When ethanol adsorbed on bare TaN(100) (cubic, distorted) (in-plane cell area 1.54 nm²) is calculated with r2SCAN+rVV10 (remark: a structure isn't fully relaxed; the ideal slab's distortion is peculiar to this cell), the shortest O–Ta distance between the molecule and the surface (O in the molecule, Ta in the surface) is 2.23 angstrom, the shortest H–N distance between the molecule and the surface (H in the molecule, N in the surface) is 2.07 angstrom and the adsorbate net charge from Bader analysis is -0.02 e.